DFT results

1. amorphous InGaZnO4 (cooled at 3 K/ps), Ga atom (bonded to 5 O; 3.55 Å from the defect) at an O vacancy holding one H (charge -1; as H on metal; the missing O was bonded to 2 In, 1 Ga and 1 Zn; nearest metals Zn at 1.7 Å, Ga at 1.7 Å, In at 2.0 Å, In at 2.3 Å and Zn at 3.2 Å): LAK on r²SCAN geometries (remark: such values missed their lab check; a learned potential made the glass; it may ionize in a larger cell; metals trap two of the electrons, and in HSE06 such forms are almost never as stable as charge +1) C_Q(⁷¹Ga) 10.0 MHz